A15 triniobium tin, chromium-on-niobium substitution, 1 of 24 replaced by DFT (PBEsol) -> density of states within about 0.4 eV of the Fermi level 1.133 states/eV per atom, spin polarisation near the Fermi level -5.17 %
S6Se4Sn3Ti2 [P3m1, No. 156], bismuth-on-selenium substitution (site 1 of 4), 1 of 12 replaced by PET-OMat-S+D3(BJ) (machine-learned potential) (remark: doubtful: a label or description may not fit the structure that was computed) -> substitution energy 0.9 eV
NiPd [C2/m, No. 12], (0 0 1) face, film thickness 13.0 Å by DFT (r2SCAN) -> net moment 0.6 μB/atom
gallium(III) selenide [I41md, No. 109] by DFT (PBEsol) -> calculated widest gap near the Fermi level 1.729 eV, calculated gap between filled and empty levels 1.729 eV; vs measured: Ga2Se3 (β, Cc): band gap = 1.98 eV (300 K, electrical)
KNaO2Tl2 [Cm, No. 8] by HISS -> calculated smallest direct gap 2.703 eV, hole mass (harmonic mean over directions) 1.284 m_e
Ag3InMg2 [P-3m1, No. 164], (11-20) face, film thickness 9.4 Å by DFT (r2SCAN) -> surface energy 0.8 J/m2
Li2LaYTe4 [P2/m], neutral Y-on-Li antisite (site 1 of 2), 32-atom cell, from the pure elements by PET-OMat-S (machine-learned potential) -> defect formation energy -0.5 eV
Rh4Sc4Y5 [I4/m, No. 87], (1 0 1) face, film thickness 7.8 Å by DFT (PBEsol) -> density of states within about 0.2 eV of the Fermi level 1.038 states/eV per atom
BrCl2RbSr [P4/mbm, No. 127], (1 0 0) face, film thickness 3.8 Å by hybrid DFT (HSE06) -> calculated band gap 5.1 eV
TiTaCo4Pt2 [Pmm2], neutral Pt-on-Ta antisite, 32-atom cell by DFT (r2SCAN) (remark: doubtful) -> density of states within about 0.4 eV of the Fermi level 0.642 states/eV per atom, spin polarisation near the Fermi level -70.18 %, net spin moment of the cell 15.95 μB, largest spin moment on one atom 1.586 μB
CsO2Tl [R-3m, No. 166], (11-20) face, film thickness 3.5 Å by DFT (PBEsol) -> surface energy 0.2 J/m2
Y4CuIn [P21/m], (010) surface, 3.5 Å film by DFT (LDA) (remark: doubtful: it includes the strain energy of another functional's geometry) -> surface energy 1.4 J/m2
AlBInSb3 [Imm2, No. 44] by DFT (PBEsol) -> transverse speed of sound in a polycrystal 2.277 km/s, elastic Debye temperature 253.3 K
6R-TaSe2 [R3m], Na substituting for Ta (site 1 of 2), 1 in 8 by r²SCAN+rVV10 -> lattice constant a 3.523 Å, lattice constant c 37.83 Å, mean distance from the doped site to its 6 nearest neighbours 2.674 Å, change in volume per atom 2.676 %
NbRh [P4/mmm], Mo substituting for Rh, 1 in 16 by DFT (PBEsol) -> lattice constant a 2.859 Å, lattice constant c 3.780 Å, mean distance from the doped site to its 12 nearest neighbours 2.848 Å, change in volume per atom 0.795 %
HfS6SnV [Cm, No. 8] by rVV10 -> calculated band gap 0.0 eV